First-principles data

- hexagonal BN, complex formed by N-site O and the B vacancy, at the measured lattice, charge 0, spin 1, about C2v symmetry, nucleus: B with 3 N at 1.40 to 1.46 Å, 1.4 Å from the atom with the most spin, mean of 2 alike: PBEsol on HSE06 geometries a_iso(¹¹B) -4.38 MHz, axial part b of the boron-11 hyperfine tensor (where A∥ = a + 2b) 3.31 MHz, nuclear quadrupole coupling constant of ¹¹B 3.19 MHz, net unpaired spin inside the atomic Voronoi polyhedron 0.008 electrons